Calculated properties

gas-phase reaction MgMe2 → MgMe + Me
functional: CCSD(T)//PBE0-D3(BJ)
remark: not checked against measurements
bond-breaking enthalpy at 298 K: 267.7 kJ mol⁻¹